Calculated properties

crystal, case, method, mean length of the bonds involved in the stretch [Å]
α-cristobalite SiO2(101) with 4.9 Si-CH3 per nm², "band of the antisymmetric C-H stretch of CH3 bonded to Si (16 modes per cell), cell covering 1.6 square nanometres", rev-vdW-DF2, 1.101